Calculated properties

- Hf4FeCoP2 (Pm): r2SCAN meta-GGA average Hf Bader charge 1.50 e, average Fe Bader charge -1.21 e, average Co Bader charge -1.44 e, average P Bader charge -1.68 e
- B20 CoSi: r2SCAN meta-GGA average Co Bader charge -0.50 e, average Si Bader charge 0.50 e
- Pt2PdTi (P4/mmm): r2SCAN meta-GGA average Ti Bader charge 1.67 e, average Pd Bader charge -0.28 e, average Pt Bader charge -0.70 e
- Cs2SrBrCl3 (Immm): r2SCAN+rVV10 average Cs Bader charge 0.88 e, average Sr Bader charge 1.59 e, average Br Bader charge -0.80 e, average Cl Bader charge -0.85 e
- Hf3Ni2Si3 (Cmcm): r2SCAN meta-GGA average Hf Bader charge 1.47 e, average Ni Bader charge -0.83 e, average Si Bader charge -0.91 e
- NaLiH2 (R-3m): r2SCAN meta-GGA average Na Bader charge 0.81 e, average Li Bader charge 0.89 e, average H Bader charge -0.85 e
- AlMn6Cr5 (Cmmm): r2SCAN meta-GGA average Cr Bader charge 0.13 e, average Mn Bader charge -0.15 e, average Al Bader charge 0.27 e
- Ce2Te7O17Cl2 (P2/c): r2SCAN meta-GGA average Ce Bader charge 2.51 e, average Te Bader charge 2.42 e, average Cl Bader charge -0.73 e, average O Bader charge -1.21 e
- Al8Cr4Sc (I4/mmm): r2SCAN meta-GGA average Sc Bader charge 1.54 e, average Cr Bader charge -0.64 e, average Al Bader charge 0.13 e
- Al8Sc3Ca (R3m): r2SCAN meta-GGA average Ca Bader charge 1.23 e, average Sc Bader charge 1.36 e, average Al Bader charge -0.66 e
- CaNa2P2O7 (P-1): r2SCAN meta-GGA average Na Bader charge 0.90 e, average Ca Bader charge 1.67 e, average P Bader charge 3.86 e, average O Bader charge -1.60 e
- ZnMgLa2S5 (Cmc21): r2SCAN meta-GGA average La Bader charge 1.94 e, average Mg Bader charge 1.71 e, average Zn Bader charge 0.93 e, average S Bader charge -1.30 e
- NpEuO4 (C2/c): r2SCAN+U average Eu Bader charge 2.11 e, average Np Bader charge 2.71 e, average O Bader charge -1.21 e
- ScCo4P2 (P42/mnm): r2SCAN meta-GGA average Sc Bader charge 1.64 e, average Co Bader charge 0.03 e, average P Bader charge -0.88 e
- ScLiBr4 (P2/m): r2SCAN+rVV10 average Li Bader charge 0.91 e, average Sc Bader charge 1.92 e, average Br Bader charge -0.71 e
- VNiAg2Se4 (P-42m): r2SCAN+rVV10 average Ag Bader charge 0.29 e, average Ni Bader charge 0.40 e, average V Bader charge 1.35 e, average Se Bader charge -0.58 e
- Pd4Ca3Sb2 (C2/m): r2SCAN meta-GGA average Ca Bader charge 1.42 e, average Pd Bader charge -0.84 e, average Sb Bader charge -0.45 e
- PdCo2 (I4/mmm): r2SCAN meta-GGA average Co Bader charge 0.23 e, average Pd Bader charge -0.46 e
- Ca2Pd5SnGe2 (P4/mbm): r2SCAN meta-GGA average Ca Bader charge 1.41 e, average Pd Bader charge -0.64 e, average Sn Bader charge 0.44 e, average Ge Bader charge -0.02 e
- C5H10N2O5 (C2/c): r2SCAN+rVV10 average C Bader charge 1.08 e, average H Bader charge 0.36 e, average O Bader charge -1.26 e, average N Bader charge -1.33 e
- Mo3Dy2Si4 (P21/c): r2SCAN meta-GGA average Dy Bader charge 1.43 e, average Mo Bader charge 0.20 e, average Si Bader charge -0.87 e
- Mn3Zn2LiO8 (C2/m): r2SCAN+U average Li Bader charge 0.90 e, average Zn Bader charge 1.36 e, average Mn Bader charge 1.95 e, average O Bader charge -1.18 e
- Sn4SbAsTe2 (P2/m): r2SCAN+rVV10 average Sn Bader charge 0.60 e, average Sb Bader charge -0.45 e, average As Bader charge -0.79 e, average Te Bader charge -0.58 e
- Cu6AuAl2 (P-1): r2SCAN meta-GGA average Cu Bader charge -0.30 e, average Au Bader charge -1.52 e, average Al Bader charge 1.66 e